Simulation summary

a free-standing (011) film of 8 cation layers cut from monoclinic (P21/c) HfO2 (with 1 × (3 O replaced by 2 N) on each face per 37 Å² cell) was studied in r2SCAN+rVV10 (remark: the same calculation in HSE06 missed its lab check; the k-mesh can miss a band edge), where its ionisation energy I from bulk E_v (mean of top and bottom faces) equals 5.96 eV.

a freestanding Hf₀.₅Zr₀.₅O₂ membrane with (001) faces and 6 cation layers, derived from the monoclinic P21/c polymorph (hafnium and zirconium occupying alternate planes, 1 H₂O added to each face of the 27 Å² cell) was studied in r2SCAN+rVV10 (remark: the same calculation in HSE06 missed its lab check; sensitive to the arrangement of H; the k-mesh can miss a band edge), where its IP (bulk VBM, higher-vacuum-level side) equals 7.13 eV and its ionization energy from the bulk VBM at the surface with the lower vacuum level equals 7.03 eV.

a free-standing (110) film of 8 cation layers cut from monoclinic (P21/c) ZrO2 (with 1 × (O added as a peroxide) on each face per 39 Å² cell) was studied in one-shot HSE06 on r2SCAN+rVV10 orbitals and geometries (remark: this method missed its lab check; the k-mesh can miss a band edge), where its ionisation energy I from bulk E_v (mean of top and bottom faces) equals 7.30 eV.